DFT results

optB88-vdW//rev-vdW-DF2 gives CH2C(O)CHC(CH2)O* → CH2C(O)CHC(CH)O* + H* on Ru(10-11) (remark: not checked against measurements) a reaction energy (each species adsorbed separately) of 0.28 eV.